At the HSE06 level, In₃Bi₃Se₇S in #160 (biaxial ε∥ = +2.25%, (11-20) plane) shows a calculated E_gap of 0.00 eV.
At the LDA level, Fe₉Co₂Pd intermetallic in #123 shows an element-resolved orbital moment for the most magnetic element of 0.056 μ_B, a ν_VRH of 0.320, a speed of sound (longitudinal, polycrystalline) of 6.190 km s⁻¹, a polycrystalline shear wave velocity of 3.185 km s⁻¹ and an elastic-constant Debye temperature TD of 477.6 K.
At the HSE06 level, NiCO₅ in #1 (++−− spin pattern) shows a net spin moment of 0.00 μB per atom.
At the r2SCAN level, CaBiO₂Br in #12 shows a volume of 19.4 A^3/atom.
At the r2SCAN+D3(BJ) level, C₈H₁₀N₂O₆ in #1 (uniaxial strain ∥ [100]: -2.4%) (remark: doubtful) shows an effective mass of electrons of 5.81 m_e.
According to EV93, CaIn₂SiO₆ in #9 (biaxial ε∥ = -3.6%, (001) plane) has a calculated E_gap of 2.81 eV.
According to r2SCAN, NbTa₃Co₇Cu intermetallic in #156 has a N(E) within ~0.4 eV of EF of 1.068 states/eV per atom, a spin polarization P close to the Fermi level of -1.64 % and a largest local spin magnetic moment μ_spin of 1.533 μ_B.
At the HSE06 level, magnesium tin mercury telluride (Mg₂SnHg₂Te₅) in #160 shows a N(E) within ~0.2 eV of EF of 0.118 states/eV per atom.
At the TM level, Ba2RuCoO6 in Fm-3m shows a volume of 12.8 A^3/atom.
According to HSE06, Au₂GaAsSe₄ in #82 has an optical absorption threshold at 10 per micron of 1.587 eV, a 589 nm reflectivity of 34.55 %, a n at 589 nm of 3.467, an imaginary refractive index (589 nm) of 1.111, a n at 193 nm of 2.101 and an imaginary refractive index (193 nm) of 1.635.
According to PBEsol, rocksalt yttrium phosphide has a ν_VRH of 0.225, a speed of sound (longitudinal, polycrystalline) of 6.197 km s⁻¹, a polycrystalline shear wave velocity of 3.692 km s⁻¹ and an elastic-constant Debye temperature TD of 434.3 K.
At the PBEsol level, NiGe2 in Cmce (+2% biaxial strain in the (010) plane) shows a N(E) within ~0.4 eV of EF of 0.380 states/eV per atom and a half-trace of the in-plane stress tensor (compression negative) of 4.560 GPa.